According to ωB97M-V/C-PCM//B3LYP-D4, H3PO4-assisted aqueous Si–N bond hydrolysis at SiF2-NH in the cyclic silicon nitride cluster model SiF2NH(SiH2NH)2 (plus 3 explicit H2O, etchant conc. 1 M, proceeding associatively) (remark: this method missed its lab check; the change with temperature is unreliable; ωB97M-V's Si-N barriers are far below those from measured etch rates) has a log10 k (Eyring, per bond, k in s⁻¹, 80 °C, 1 M etchant) of 0.2 and a log10 k (Eyring, per bond, k in s⁻¹, 160 °C, 1 M etchant) of 2.5.
According to DFT (r2SCAN), AsB [F-43m] (uniaxial tension along [111] superimposed on a constant hydrostatic pressure of 4 GPa, other stress components relaxed, stress and strain relative to the hydrostatic state) has a volume change at 1% tensile strain of 0.8 %, a volume change at 2.5% tensile strain of 2.0 %, a volume change at 5% tensile strain of 4.1 %, a volume change at 7.5% tensile strain of 6.2 %, a volume change at 10% tensile strain of 8.4 % and a volume change at 12.5% tensile strain of 10.7 %.
At the rev-vdW-DF2 level, CH3OH adsorbed on Ru(10-15) precovered with 1.8 (Cp) per nm² (1.69 nm² cell) shows a shortest adsorbate-to-substrate O–Ru bond distance of 2.28 Å, a C–H bond distance in the adsorbate of 1.10 Å, a C–O bond distance in the adsorbate of 1.45 Å and an O–H bond distance in the adsorbate of 1.00 Å.
At the G0W0@ωB97X-D3(BJ)//ωB97X-D3(BJ) level, gaseous SiCl2(NHtBu) (name: (tert-butylamido)dichlorosilicon) (remark: not checked against measurements) shows a vertical ionization energy from occupied level 1 (counted from the HOMO, degenerate levels as one) of 8.3 eV, a vertical ionization energy from occupied level 2 (counted from the HOMO, degenerate levels as one) of 9.7 eV, a vertical ionization energy from occupied level 3 (counted from the HOMO, degenerate levels as one) of 10.1 eV, a vertical ionization energy from occupied level 4 (counted from the HOMO, degenerate levels as one) of 11.6 eV, a vertical ionization energy from occupied level 5 (counted from the HOMO, degenerate levels as one) of 11.9 eV and a vertical ionization energy from occupied level 6 (counted from the HOMO, degenerate levels as one) of 12.0 eV.
At the B3LYP-D4/C-PCM level, intermediate, Si-O cleavage in Si(OSiH3)3-OH by H2O with HF assistance (aq), cluster model of SiO2 (3 further explicit waters, etchant at 1 mol/L, associative path; at this point: adduct) shows a Si–O(leaving group) distance of 1.998 Å.
At the rev-vdW-DF2//r2SCAN+rVV10 level, the reaction O-H* + LaCp3 → O-La(C5H5)2* + CpH (first ligand exchange) on hydroxylated hexagonal La2O3(0001) surface with 10.0 OH/nm² (1.20 nm² supercell) (remark: r2SCAN+rVV10 missed its lab check on barriers; a barrierless path may exist; a higher saddle may lie on the way) shows an activation barrier from the adsorbed state of 0.62 eV, an apparent activation energy (TS relative to the separated reactants) of -1.13 eV, a reverse reaction barrier relative to the adsorbed product state of 0.20 eV and an overall energy barrier including desorption (largest rise from any state to a later one) of 0.95 eV.
At the hybrid DFT (HSE06) level, an As_i center in cubic GaP (charge state -1) (remark: from a small supercell, whose images affect the defect strongly) shows an on-site force constant of As along the softest direction of 6.9 eV/Å², an on-site IFC of As (intermediate axis) of 12.2 eV/Å² and an on-site force constant of As along the stiffest direction of 18.9 eV/Å².
At the r2SCAN with HSE06 band edges level, a Pt_W center in O3W [P2_1/c] (remark: such peaks were too low in GaN) shows a luminescence band maximum for radiative capture of a hole by the defect with charge -2 of 0.89 eV.
At the RPBE//r2SCAN+rVV10 level, the reaction HBr(g) → HBr(surface, split or whole) on HBr/Y2O3(111) (bixbyite phase, coverage 1.5 nm⁻², clean starting surface) (1.94 nm² supercell) (remark: not checked against measurements) shows a cumulative average reaction energy up to this coverage, starting from zero of -2.68 eV and a mean ΔE_rxn from 0.5 nm⁻² up to this coverage of -2.63 eV.
At the r2SCAN+rVV10 level, Lu_W in free-standing monolayer 2H-WS2 (remark: not checked against measurements) shows a formation enthalpy of the neutral defect with respect to hcp Lu and bcc W of 0.38 eV.
At the hybrid DFT (HSE06) level, a Se_O center in m-O2Zr (O site with 3 Zr ligands, mean bond length 2.09 Å, net spin moment 0 μB when the charge is +8 and 1 μB when it is +7) (remark: it has rearranged away from the named sites; one charge is never the lowest (negative U); an unsure charge correction; the host also self-traps holes; such barriers missed their lab check, and real ones can be far lower) shows a classical barrier for hole capture at charge state +7 (configuration-coordinate diagram) of 0.13 eV and a Marcus barrier for hole capture in charge state +7 of 0.09 eV.
According to r2SCAN on HSE06 geometries, Zr on Al's site next to interstitial H in alpha-Al2O3 [R-3c] (charge +1, spin 1/2, about C1 symmetry, nucleus: Zr with 1 H at 1.93 Å and 6 O at 1.99 to 2.14 Å, part of the defect, 1.93 Å from the atom with the most spin) (remark: this charge is never the stable one) has a ⁹¹Zr quadrupole coupling constant CQ of -4.75 MHz and a spin-up minus spin-down electron count in the atom's Voronoi cell of 0.112 electrons.
At the DD-RSH-CAM level, Ba on Al's site in InAlP2 [P-4m2] (remark: this method missed its lab check on levels) shows an E_ZPL (electron capture, initial charge 0) of 1.60 eV, a reorganisation energy λ for electron capture by a centre of charge 0 of 0.34 eV, a ⟨ħω⟩ (e⁻ capture, initial q = 0) of 23 meV, a classical energy barrier to non-radiative electron capture by the defect in charge state 0 of 1.18 eV, a PL band maximum ħω_max for radiative capture of a CBM electron in charge state 0 of 1.26 eV and a spectral width of the emission at T = 300 K (e⁻ capture, initial q = 0) of 0.32 eV.
According to rev-vdW-DF2//r2SCAN+rVV10, the reaction F(g) → F(surface) on 4H-SiC(11-20), clean before adsorbing 7.5 F nm⁻² (1.07 nm² supercell) (remark: r2SCAN+rVV10 missed its lab check on metals) has a cumulative average reaction energy up to this coverage, starting from zero of -5.50 eV.
At the r2SCAN+rVV10 level, the reaction Hf* + F* + SiH4(g) → HfH* + SiH3F(g) at a top Hf atom (originally bonded to 6 F; already out on the surface, 6.3 Å from its lattice site) on fluorinated m-HfO2(-111) with 18.3 F/nm² (surface: rebuilt, cell area: 1.31 nm²) (remark: not checked against measurements; the surface has many rebuilt forms, and lower ones may exist; the surface is metastable, as it has a lower form) shows a reaction energy of ligand uptake of 1.11 eV.
According to rev-vdW-DF2//r2SCAN+rVV10, the etch step (*N)2(*NH)Si(OH) + H2O(g) + NH3(g) → (*N)2Si(OH)2···*NH2 + NH3(g) (H2O adding across the Si-N back bond (to *NH), with NH3 as the proton's relay) on β-Si3N4(0001) (NH2: 6.0 nm⁻², NH: 6.0 nm⁻²) (cell area 1.50 nm²) (remark: not checked against measurements) has a co-adsorption energy of the two reactant molecules (negative if bound) of -0.91 eV, an E_rxn (non-interacting products minus non-interacting reactants) of 1.17 eV, a net energy change from separated reactants to separated products at the best site located of 0.98 eV and a reaction energy from separated reactants to adsorbed products of 0.75 eV.
According to optB88-vdW//rev-vdW-DF2, the reaction Al(N(CH3)2)2(EtCp)* → Al(N(CH3)2)2* + (EtCp)* on Al-terminated NiAl(100) (remark: the same calculation in rev-vdW-DF2 missed its lab check; the barrier may be far too high, as the path may not begin at the reactant's lowest pose; an earlier saddle may be higher; no saddle was found on the path) has a barrier along the proposed path, relative to the gas-phase reactant of -3.82 eV.
According to hybrid DFT (HSE06), near-interface N_O plus F in an a-SiO2/a-InGaZnO4 stack (1.3 Å from interface 1 on the amorphous InGaZnO4 side) (remark: one site in one model; its depth differs with its charge) has a total spin magnetic moment (q = -2) of 0.00 μB.
According to PBEsol on HSE06 geometries, an O vacancy with added 2 H (charge +2; 1.3 Å into the amorphous In3GaZn2O8 from the interface; nearest its centre are In at 0.5 Å, O at 1.8 Å and O at 1.9 Å) in a stack of amorphous HfO2 on amorphous In3GaZn2O8 (remark: atoms' shifts narrowly missed their lab check; one small model of the interface) has a defect-induced initial-state ΔEB(In 3d) for one atom at a distance of 0.5 Å from the defect center of 0.54 eV, a defect-induced initial-state ΔEB(O 1s) for one atom at a distance of 1.8 Å from the defect center of 0.61 eV, a defect-induced initial-state ΔEB(O 1s) for one atom at a distance of 1.9 Å from the defect center of 0.36 eV, a defect-induced initial-state ΔEB(O 1s) for one atom at a distance of 2.4 Å from the defect center of 0.20 eV, a defect-induced initial-state ΔEB(Ga 2p) for one atom at a distance of 3.1 Å from the defect center of 0.53 eV and a defect-induced initial-state ΔEB(Zn 2p) for one atom at a distance of 3.4 Å from the defect center of 0.48 eV.
At the HSE06 on r2SCAN geometries level, Si on Ga's site at the Ga core of the Lomer edge dislocation in GaAs [F-43m] (Burgers vector 1/2⟨110⟩, line along ⟨110⟩, glide plane (001), core structure: 5/7 ring, one defect per 16.0 Å of line) (remark: the same calculation in r2SCAN missed its lab check in Si; includes the potential of a charged line, which depends on the cell; the crystal between the cell's cores is strongly sheared) shows an Eb to the dislocation (q = +1, Eb > 0 attractive) of 1.07 eV.
At the r2SCAN+rVV10 on rescaled rev-vdW-DF2 geometries level, inward hopping of B at the Rh (110) facet (B areal density 1.6 nm⁻², from the energetically preferred site in the top 2.15 Å to that 2.15–4.3 Å below the surface) (remark: not checked against measurements; a host atom moved far off its site) shows an overall barrier height excluding zero-point energy of 2.19 eV.
According to LC-ωPBE-D3(BJ)/SMD//B3LYP-D4, the aqueous cleavage of the Hf-O bond of Hf(OH)3-OZr(OH)3 (a cluster model of doped or mixed HfO2) by acid hydrolysis with H3O⁺ (hydrolytic pathway, 1 M etchant, 3 added explicit waters) (remark: this method missed its lab check; the change with temperature is unreliable; a lower path may exist; the metal has fewer neighbors than in many solids, so may react far more easily than its film; the metal may hold too few waters; ωB97M-V's barriers on metals are below measured ones; forms with a further bridge, which can be much lower, were left out) has a log10 k (Eyring, per bond, k in s⁻¹, 80 °C, 1 M etchant) of 2.9 and a log10 k (Eyring, per bond, k in s⁻¹, 160 °C, 1 M etchant) of 4.4.
According to DFT (r2SCAN), an O atom (bonded to 2 Ga and 1 Zn; 3.99 Å from the defect) at an O vacancy holding two H (charge +2; as one H on metal and a hydroxyl; the missing O was bonded to 2 Ga and 1 Zn; nearest metals Ga at 1.9 Å, Ga at 1.9 Å, Ga at 2.9 Å, Zn at 3.0 Å and Zn at 3.3 Å) in gallium zinc oxide (amorphous, 1 Ga per 2 Zn) (remark: not checked against measurements; a learned potential made the glass; without the cell's charged background, about 0.2 eV higher per unit of positive charge; with the core hole its sign may differ) has an initial-state contribution to the O 1s binding energy shift from the average over O atoms in the defect-free film of -0.26 eV and an initial-state O 1s core-level binding energy shift relative to the same atom in the defect-free structure of -0.14 eV.
According to HISS, the V_Ga–H_i center in monoclinic Ga2O3 (Ga site with 4 O ligands, mean bond length 1.84 Å, net spin moment 2 μB when the charge is +2 and 1 μB when it is +1) (remark: the same atoms are lower as another defect) has a generalized coordinate change ΔQ, charge states +2/+1 of 6.97 amu^½ Å and a maximum ionic displacement between the +2 and +1 charge states of 0.68 Å.
At the DFT (r2SCAN) level, the metal with the most spin at an O vacancy (charge +1) in indium gallium oxide (amorphous, 1 In per 5 Ga) (remark: not checked against measurements; a learned potential made the glass; this method's Ga and In couplings were 30 to 70% too small in two measured radicals; the isotropic part lacks core polarization; such forms are almost never the stable ones; some sites may ionize in a larger cell; some sites aren't minima in HSE06) shows a mean ⁶⁹Ga Fermi-contact hyperfine coupling across 22 sites where that is Ga of 2049 MHz, a minimum isotropic hyperfine coupling constant of ⁶⁹Ga over 22 sites where that is Ga of 1089 MHz, a highest isotropic ⁶⁹Ga hyperfine coupling constant among 22 sites where that is Ga of 3987 MHz, a spread (1σ) of the ⁶⁹Ga Fermi contact coupling constant over 22 sites where that is Ga of 803 MHz and an isotropic ⁶⁹Ga hyperfine coupling (mean over the 19 sites where it's bonded to 3 O) of 2113 MHz.
According to r2SCAN on r2SCAN+rVV10 geometries, a C atom (in C12H9Co2O6; bonded to O and Co; one of 2 alike) of reacted dicobalt hexacarbonyl tert-butylacetylene (split into C12H9Co2O6 (on Pt) and H (on Pt)) on adsorbate-free Pt(111) (adsorbate coverage of 0.94 per nm²) (remark: other products may be lower) has a ground-state Bader charge of C of 1.04 e, a Bader atomic charge q(C) in the core-hole final state, hole charge counted of 0.40 e and a ΔN_Bader of the adsorbate (core-hole state minus ground state, overestimates charge transfer) of 0.97.
At the r2SCAN on r2SCAN+rVV10 geometries level, the reaction S-S + NH3 → S-NH2 + H-S of one molecule with one S-S bond in amorphous GeS2 (at one 2.02 Å bond picked as typical, with the attacked S bonded to 1 S and 1 Ge, and the leaving S to 1 S and 1 Ge at an angle of 105° to the bond) (remark: barely checked against measurements; a learned potential made the glass; probably about 0.2 eV too low, to judge by coupled cluster on molecules; the highest of 2 saddles) shows a transition state energy ETS (referenced to the free gas and pristine glass) of 2.56 eV and a barrier height from the molecule's lowest-energy configuration adjacent to the bond of 2.70 eV.
According to r2SCAN+rVV10, the reaction Ge-O + NH3 → Ge-NH2 + H-O of one molecule with one Ge-O bond in amorphous phase of GeO2 (attack on the Ge of an GeO4 unit at one 1.75 Å bond chosen for a low saddle point, leaving O shared by 2 Ge with a bridging angle of 160°) (remark: not checked against measurements; a learned potential made the glass) has a pre-reactive complex energy relative to the separated reactants (free molecule and empty glass) of -1.20 eV.
According to ωB97M-V//ωB97X-D3(BJ), the gas-phase dissociation CH2NMe2⁺ → NMe2⁺ (rearranged) + CH2 (parent molecule: dimethylaminomethyl radical) (remark: not checked against measurements) has a dissociation energy D_0 of 4.37 eV.
According to DFT (r2SCAN), an O atom (bonded to 3 In; 3.47 Å from the defect) at interstitial H (charge -1; as a hydroxyl; nearest metals In at 2.6 Å, In at 2.7 Å, In at 2.9 Å, In at 3.2 Å and In at 3.2 Å) in In2O3 (amorphous) (remark: such values missed their lab check; a learned potential made the glass; metals trap two of the electrons, and in HSE06 such forms are almost never as stable as charge +1; includes a lasting rearrangement of the glass) has a ¹⁷O quadrupole coupling constant (C_Q) of 4.08 MHz and an EFG asymmetry parameter η of 0.54.
At the DFT (r2SCAN) level, a freestanding 2.97-nm-thick (111)-oriented thin film of OsSi [Pm-3m] (thickness 35 atomic layers, two Si-terminated surfaces, T = 300 K, I ∥ [10-1], resolved by atomic-sphere weights) shows a fraction of the ballistic conductance carried by surface states (more than 75% of their weight within 5 Å of the surface) of 2 %.
According to r2SCAN molecular dynamics, one impact of a neutral 25 eV Xe atom on clean TiN(100) surface (θ = 0°, aim point 0.1 Å from the topmost Ti, impact parameter 0.10 Å to an Ti at depth 0.2 Å and 0.10 Å to an N at depth 2.2 Å, T = 0 K, depth positive below the host's top atom, negative above) (remark: one trajectory, not a mean) has an E_kin,proj(t = 61.8 fs) of 3.04 eV, an E_kin,proj(t = 102.6 fs) of 0.75 eV, an E_kin,proj(t = 157.2 fs) of 6.31 eV, an E_kin,proj(t = 177 fs) of 7.26 eV, an E_kin,proj(t = 196.6 fs) of 7.42 eV and an E_kin,proj(t = 234.9 fs) of 7.32 eV.